Calculated properties

With DFT-r2SCAN, we obtain for a Zn atom (bonded to 5 O; to 4 O without the defect; 3.96 Å from the defect) at an O vacancy (charge 0; the missing O was bonded to 1 In and 3 Zn; nearest metals Zn at 1.5 Å, Zn at 1.7 Å, Zn at 1.8 Å, In at 2.8 Å and In at 2.9 Å) in amorphous indium-zinc oxide (1:2 In:Zn) (remark: not checked against measurements; a learned potential made the glass; with the core hole its sign may differ) a Zn 1s binding energy shift without final-state effects, relative to the Zn average in the defect-free film of -0.11 eV and a Zn 1s binding energy shift in the initial-state approximation, relative to the same atom without the defect of -0.31 eV.